First-principles data

MnIr3 (space group Cmcm) / DFT (LDA) / magnetic moment 0.00 Bohr magnetons per atom
tetragonal Mn6 N2 Sn1 Zn1 (space group No. 123), on the lattice of Mn6ZnGeN2 / DFT-PBEsol / magnetic moment 0.57 Bohr magnetons per atom
alpha-TeVO4 (space group P21/c) / SCAN / magnetic moment 0.17 Bohr magnetons per atom
tetragonal Al1 Co1 Cu1 Ru1 (space group No. 99), +4.5% shear strain between [001] and [110] / DFT (LDA) / magnetic moment 0.36 Bohr magnetons per atom
rhombohedral Co3 Ir1 Ta2 (space group No. 166) / PBEsol+SOC / magnetic moment 0.33 Bohr magnetons per atom
trigonal Mo3 Se6 Te2 V1 (space group No. 156) / rev-vdW-DF2 / magnetic moment 0.07 Bohr magnetons per atom
Co4Fe3Ni (space group P-4m2), at 3 GPa / MS-PBEl / magnetic moment 1.94 Bohr magnetons per atom
FeNi7B4 (space group Cmm2), +4.5% shear strain between [001] and [010] / DFT-PBEsol / magnetic moment 0.15 Bohr magnetons per atom
rhombohedral Al4 Ir2 Mn1 (space group No. 166) / DFT-HSE06 / magnetic moment 0.49 Bohr magnetons per atom
Pb4V3O10 (space group I4/mmm) / WC / magnetic moment 0.17 Bohr magnetons per atom
trigonal S3 Se5 Ti3 V1 (space group No. 156), -1.5% uniaxial strain along [1-100] / BEEF-vdW / magnetic moment 0.07 Bohr magnetons per atom
monoclinic Ca1 O8 V3 (space group No. 12) / DFT-HSE06 / magnetic moment 0.08 Bohr magnetons per atom
CrGa2Sb2 (space group Ibam) / DFT-PBEsol / magnetic moment 0.39 Bohr magnetons per atom
cubic Pt7 V1 (space group No. 225) / DFT-r2SCAN (remark: doubtful) / magnetic moment 0.21 Bohr magnetons per atom
NiCo4Ge2 (space group R-3m), +1.5% biaxial strain in the (0001) plane / HISS / magnetic moment 1.08 Bohr magnetons per atom
rhombohedral Fe1 La1 O3 (space group No. 167), spins parallel / DFT-r2SCAN / magnetic moment 0.98 Bohr magnetons per atom [measured: Fe1 La1 O3 (orthorhombic perovskite, Pnma): saturation moment per atom = 0.0088 μB (single crystal, in a saturating field, weak ferromagnetic moment of canted antiferromagnet, bulk)]
trigonal Cr1 Hf3 N6 Ta2 (space group No. 156) / PBEsol+SOC / magnetic moment 0.18 Bohr magnetons per atom
tetragonal As1 Mn1 Na1 O4 (space group No. 82) / DFT-HSE06 / magnetic moment 0.71 Bohr magnetons per atom
Cr2SSe2 (space group R-3m) / r²SCAN+rVV10 / magnetic moment 1.20 Bohr magnetons per atom
tetragonal Sn3 U1 (space group No. 123) / DFT-HSE06 / magnetic moment 0.00 Bohr magnetons per atom
trigonal Mn1 Nb2 S4 Se2 (space group No. 156), spins alternating (10-10) planes / DFT-HSE06 (remark: doubtful) / magnetic moment 0.00 Bohr magnetons per atom
cubic In1 Mn2 Ru1 (space group No. 216) / DFT-PBEsol / magnetic moment 0.26 Bohr magnetons per atom
VS2 (space group P63/mmc), on the lattice of NbS2 / mBEEF / magnetic moment 0.33 Bohr magnetons per atom
rhombohedral Co1 O6 Pb2 Te1 (space group No. 148), +3.6% uniaxial strain along [0001] / HSE12s / magnetic moment 0.30 Bohr magnetons per atom